Formula; Symmetry; System; Theory; Remark; Result; experiment
ZrOsFeSn; P-43m, cubic; -; r2SCAN meta-GGA; -; formation energy per atom -0.1 eV/atom; -
Ba2ScPd4Sn3; P-4m2; neutral Pd-on-Sn antisite (5-fold site), 30-atom cell, from the pure elements; PET-OMat-S (machine-learned potential); -; formation energy 1.0 eV; -
corundum-type indium sulfide(11-20) surface; -; slab thickness = 6.6 Å; HSE06 hybrid DFT; -; calculated VBM–CBM gap 1.9 eV; bulk In2S3 (I41/amd): band gap = 2.1 eV
BaCu8P4; P-1, triclinic; Au dopant on a Cu site (Au_Cu) (11-fold site), on 1 of 16 sublattice sites; optPBE-vdW; -; density of states N(E) averaged over approximately EF ± 0.4 eV 0.327 states/eV per atom; -
IrGe2; C2/m; neutral Ir vacancy, 36-atom cell, Ge-rich; r2SCAN meta-GGA; -; formation energy 1.2 eV; -
MgCN2; R-3m; Mn substituting for Mg, 1 in 8; rVV10+U; -; "cell spin magnetic moment 5.001 μ_B; largest single-site spin moment (m_max) 4.552 μ_B"; -
Ga6TeSe2S3; P3m1, trigonal; Si dopant on a Ga site (Si_Ga) (site 5 of 6), with 5.56% silicon; DFT-LDA; doubtful; "cell spin magnetic moment 0.000 μ_B; largest single-site spin moment (m_max) 0.000 μ_B"; -
MgAg6Bi; P-6m2; neutral Bi-on-Ag antisite (site 2 of 2), 24-atom cell, from the pure elements; TM; doubtful: it includes the strain energy of another functional's geometry; formation energy 0.2 eV; -
Ti5IrGa2(100) surface; I4/mmm, tetragonal; slab thickness = 9.0 Å; r2SCAN meta-GGA; -; "mean NN distance 2.634 Å; film thickness (nucleus to nucleus) 7.534 Å; minimum distance between any two atoms 2.475 Å"; -
RbNa2TaSe4(100) surface; I-42m, tetragonal; slab thickness = 3.8 Å; HSE06 hybrid DFT; -; calculated minimum vertical band gap 2.848 eV; -
Ti4As3; I-43d, cubic; neutral As self-interstitial (As_i), 28-atom host supercell; rSCAN; -; density of states N(E) averaged over approximately EF ± 0.4 eV 0.707 states/eV per atom; -
ordered Ba0.5Ca0.5Te2(100) surface; P4/nbm, tetragonal; slab thickness = 10.3 Å; HSE06 hybrid DFT; -; surface formation energy 0.4 J m-2; -
Ag2Zn2TeO6; C2/m, monoclinic; -; r2SCAN meta-GGA; -; median optical excitation energy 7.775 eV; -
KLi2As; R-3m, rhombohedral; S dopant on an As site (S_As), on 1 of 16 sublattice sites; DFT-LDA; doubtful; "cell spin magnetic moment 0.007 μ_B; largest single-site spin moment (m_max) 0.000 μ_B"; -
HfNb2VC4; I4/mmm, tetragonal; -; optPBE-vdW; -; density of states N(E) averaged over approximately EF ± 0.2 eV 0.404 states/eV per atom; -
SrCaHgP2; Cmc21, orthorhombic; neutral Ca-on-Sr antisite (Ca_Sr), 30-atom simulation cell, with respect to the elemental phases; HSE06 hybrid DFT; doubtful: it includes the strain energy of another functional's geometry; formation energy 0.3 eV; -
Hf5ZrC3N3; Amm2, orthorhombic; S dopant on a N site (S_N) (next to 5 Hf and 1 Zr), with 16.7% sulfur; r2SCAN meta-GGA; -; "a-axis length 4.650 Å; lattice constant b 4.649 Å; lattice parameter c 13.98 Å; ⟨dNN⟩ (dopant site, 6-fold coordination) 2.479 Å; ΔV/V (per-atom volumes) 3.801 %"; -
CaAlSi; I41md; Ge substituting for Si, 1 in 10; r2SCAN meta-GGA; -; substitution energy -0.2 eV; -
TaPtTe5; P21/m; neutral Ta interstitial, 28-atom cell; BEEF-vdW; -; density of states N(E) averaged over approximately EF ± 0.4 eV 0.347 states/eV per atom; -
rubidium (Rb); -; (001) slab, thickness of about 11 Å, with substitution of the outermost Rb by In; DFT (PBEsol); -; work function φ 2.2 eV; -
Ag2Zn3Ga2; C2/m; -; DFT-LDA; -; density of states N(E) averaged over approximately EF ± 0.2 eV 0.290 states/eV per atom; -
As2Te5; C2/m; neutral Te vacancy (2-fold site), 35-atom cell, As-rich; MS-B86bl; doubtful: it includes the strain energy of another functional's geometry; formation energy 0.5 eV; -
CoTeBr; Pmmn, orthorhombic; isolated sheet, 2 monolayers; r2SCAN+rVV10; -; work function φ 6.0 eV; -
2H-niobium diselenide; P63/mmc, hexagonal; -; vdW-DF3-opt2; -; density of states N(E) averaged over approximately EF ± 0.4 eV 0.743 states/eV per atom; -
Hf2Pt2InBi; I-42d; neutral Bi-on-Hf antisite, 24-atom cell, from the pure elements; DFT (PBEsol); -; formation energy 2.4 eV; -
Ir3Rh; -; (0001) film, about 11 Å thick, with Zn for the outermost Ir; DFT-LDA; -; work function φ 5.0 eV; -
LiMgAs; F-43m, cubic; -; evGW0@r2SCAN; -; calculated VBM–CBM gap 2.2 eV; -
PtZn3; I4/mmm; (100) surface, 5.6 Å film; r2SCAN+SOC; doubtful; density of states N(E) averaged over approximately EF ± 0.2 eV 0.316 states/eV per atom; -
Sr2MnTeO6(100) surface; I4/m, tetragonal; slab thickness = 11.2 Å; r2SCAN meta-GGA; not the ground state; surface formation energy 0.8 J m-2; -
SrSi2-type barium disilicide; -; Se dopant on a Si site (Se_Si), on 1 of 32 sublattice sites; HSE06 hybrid DFT; doubtful: it includes the strain energy of another functional's geometry; substitution energy -0.5 eV; -
ScRh4Ga3; R-3m, rhombohedral; Pd dopant on a Rh site (Pd_Rh) (8-fold site), on 1 of 16 sublattice sites; HSE06 hybrid DFT; -; substitution energy 0.7 eV; -
silver tricyanomethanide (AgC4N3); Ima2, orthorhombic; isolated sheet, 2 monolayers; r2SCAN+D4; -; cleaving energy 0.3 J m-2; -